* SrMg2P2 in P-3m1, (11-20) facet, film thickness 10.7 Å: PBEsol E_vac − E_VBM 4.32 eV
* ordered Hf0.125Zr0.875N in C2/m, F_N center (site 4 of 4), on 1 of 24 sublattice sites: r²SCAN+SOC (remark: doubtful: it includes the strain energy of another functional's geometry) ΔE_sub 0.45 eV
* Mg2CdZn2O5 in C2, neutral O vacancy (next to 2 Mg and 2 Zn), 30-atom cell, from the pure elements: r²SCAN energy of formation 5.11 eV
* MnFeCoNi in I-4m2, (100) facet, film thickness 3.5 Å: r²SCAN net magnetic moment μ 2.43 μB per atom
* Fe4Pd5 in I4/mmm, (100) facet, film thickness 8.0 Å: HSE06 calculated E_gap 0.00 eV
* NbRu2RhAl2 in P4mm: MACE-MPA-0 (machine-learned potential) bulk modulus B0 211 GPa
* MnFePdNi in Cm, neutral V_Pd center, 32-atom cell, chemical potentials of the pure elements: PET-OMat-S (machine-learned potential) energy of formation 1.45 eV
* Hf4CuZn in P4/mcc: HSE06 (remark: doubtful: it includes the strain energy of another functional's geometry) formation energy from the elements -0.04 eV per atom
* wurtzite-derived Mg2SbN3 in Cmc21, (110) surface, 10.2 Å film: HISS+SOC calculated Eg^dir 2.993 eV
* CdHg2Zn2Te5 in R3m: PBEsol formation energy from the elements -0.28 eV per atom
* NiAu2CuSn2 in Immm, (010) facet, film thickness 8.3 Å: r²SCAN (remark: doubtful) mean density of states in a window of roughly ±0.2 eV centred on EF 0.426 states/eV per atom
* La3IrIn3Sn2 in P-62m: r²SCAN mean density of states in a window of roughly ±0.4 eV centred on EF 0.373 states/eV per atom
* Cu4ZrS4 in I-42m, (001) facet, film thickness 10.7 Å: MS0 E_vac − E_VBM 5.86 eV
* Pd2Au2Bi in P4/mbm, (100) facet, film thickness 14.5 Å: r²SCAN mean density of states in a window of roughly ±0.2 eV centred on EF 0.397 states/eV per atom
* gupeiite (triiron silicide), Li_Si center, on 1 of 8 sublattice sites: PBEsol mean density of states in a window of roughly ±0.4 eV centred on EF 1.001 states/eV per atom, spin polarization around the Fermi energy 14.12 %, maximum local spin moment 2.411 μB
* Sn3Ge3Se5Te in P3m1, neutral Se_i center, 36-atom cell, chemical potentials of the pure elements: HSE06 (remark: doubtful: it includes the strain energy of another functional's geometry) energy of formation 2.19 eV
* La2Pt4InSi3 in P-4m2, neutral In_Pt center (site 2 of 3), 30-atom cell, chemical potentials of the pure elements: r²SCAN energy of formation 1.68 eV
* V3Mo in Cmcm, (001) facet, film thickness 6.4 Å: LDA electron work function 5.23 eV
* Si3Ge2Sn in Pm: r²SCAN calculated max. energy gap near EF 0.277 eV, calculated electronic gap between occupied and empty levels 0.277 eV
* Mn8V3FeAl4 in Pm-3m: PBEsol (remark: doubtful) net magnetic moment μ 0.56 μB per atom
* Y4Pd3Cu in Pmm2, Sc_Y center (next to 7 Pd), on 1 of 16 sublattice sites: HSE06 ΔE_sub 0.24 eV
* MnGe4Se5 in I4, (100) facet, film thickness 8.7 Å: LDA electron affinity (EA) 4.16 eV
* GdCu in Pm-3m, (110) surface, 12.2 Å film: HSEsol (remark: doubtful) net magnetic moment μ 3.80 μB per atom
* ZrCoGe in P4/nmm: r²SCAN cell volume per atom 15.6 Å³ per atom
* Ba2Au2Sn in Immm, (010) facet, film thickness 9.6 Å: r²SCAN+SOC electron work function 3.30 eV
* RbCuO in I4/mmm: TM calculated max. energy gap near EF 1.151 eV, calculated electronic gap between occupied and empty levels 1.151 eV
* Na4H4ClF7 in Cm: HSE06 calculated density 2.202 g cm⁻³, avg. NN distance rNN 1.454 Å, length of lattice vector a 9.656 Å, b-axis length 7.068 Å, c 7.413 Å, interaxial angle β in the conventional cell 128.0 degrees
* In3Ga2PAs4 in Cm, (010) surface, 4.2 Å film: r²SCAN specific surface energy 0.51 J m-2
* Ni8B3C in P422: PET-OMat-S (machine-learned potential) cell volume per atom 8.7 Å³ per atom
* hexagonal Sb2Te in P-3m1, Ca_Sb center (site 1 of 3), on 1 of 24 sublattice sites: r²SCAN+D3(BJ)-ATM mean density of states in a window of roughly ±0.4 eV centred on EF 0.199 states/eV per atom
* Mn2RuSn in F-43m, (110) facet, film thickness 6.4 Å: LDA (remark: doubtful: it includes the strain energy of another functional's geometry) specific surface energy 2.33 J m-2
* Ni2Cu4Al in R3m, (11-20) facet, film thickness 3.8 Å: r²SCAN avg. NN distance rNN 2.398 Å, film thickness measured between the outermost atomic centers 2.969 Å, shortest interatomic distance d_min 2.228 Å